First-principles data

Al3NAs2 (#156) was studied in GGA-PBEsol, where its enthalpy of formation equals -0.4 eV/atom.
Ni4Ca4Si3Ge (#146) (fixed Ca4Pt4Si3Ge cell) was studied in HSE, where its density of electronic states g(E) within roughly 0.4 eV on either side of the Fermi level equals 0.282 states/eV per atom.